Simulation summary

With r2SCAN, Reuss's bound at 300 K, we obtain for La1 Ni2 P2 [P4/nmm] a r2SCAN-calculated K_Reuss at 300 K of 128.6 GPa.

Calculations on Ba2 Ni1 O6 Re1 [Fm-3m] with r2SCAN, Reuss's bound at 300 K yield a r2SCAN-calculated K_Reuss at 300 K of 137.5 GPa.

With r2SCAN+rVV10, Reuss's bound at 300 K, we obtain for rock salt lead selenide [Fm-3m] a r2SCAN-calculated K_Reuss at 300 K of 50.6 GPa. Experiment gives it a bulk modulus of 47.7 GPa (cubic, from single-crystal elastic constants).

With r2SCAN, Reuss's bound at 300 K, we obtain for barium tetratitanate (BaTi4O9) [Pmmn] a r2SCAN-calculated K_Reuss at 300 K of 146.4 GPa.

Calculations on C2 Hf1 Zr2 [C2/m] with r2SCAN, Reuss's bound at 300 K yield a r2SCAN-calculated K_Reuss at 300 K of 163.2 GPa.

With r2SCAN, Reuss's bound at 300 K, we obtain for half-Heusler LiAlSi a r2SCAN-calculated K_Reuss at 300 K of 63.8 GPa.

With r2SCAN, Reuss's bound at 300 K, we obtain for cubic calcium fluoride a r2SCAN-calculated K_Reuss at 300 K of 82.6 GPa. Experimentally, it has a bulk modulus of 82.71 GPa (single crystal).

Calculations on Cr3 O8 Zn3 [R-3m] with r2SCAN, Reuss's bound at 300 K yield a r2SCAN-calculated K_Reuss at 300 K of 185.6 GPa.

With r2SCAN, Reuss's bound at 300 K, we obtain for Al4 Fe3 Mn2 [I4/mmm] a r2SCAN-calculated K_Reuss at 300 K of 113.2 GPa.

With r2SCAN, Reuss's bound at 300 K, we obtain for As1 Ga4 P3 [P-43m] a r2SCAN-calculated K_Reuss at 300 K of 81.6 GPa.

Calculations on BaSr2Y6O12 [P-6] with r2SCAN, Reuss's bound at 300 K yield a r2SCAN-calculated K_Reuss at 300 K of 116.6 GPa.

Calculations on beta-CdP2 [P43212] with r2SCAN, Reuss's bound at 300 K yield a r2SCAN-calculated K_Reuss at 300 K of 60.1 GPa.

Calculations on Sb3 Sc4 Te1 [Cmmm] with r2SCAN+rVV10, Reuss's bound at 300 K yield a r2SCAN-calculated K_Reuss at 300 K of 68.7 GPa.

With r2SCAN, Reuss's bound at 300 K, we obtain for Ba1 O8 V3 [P21/m] a r2SCAN-calculated K_Reuss at 300 K of 65.1 GPa.

With r2SCAN, Reuss's bound at 300 K, we obtain for Na1 O8 Ta3 [P21/c] a r2SCAN-calculated K_Reuss at 300 K of 119.1 GPa.

Calculations on Nb4CrSi3 [I4/mcm] with r2SCAN, Reuss's bound at 300 K yield a r2SCAN-calculated K_Reuss at 300 K of 180.5 GPa.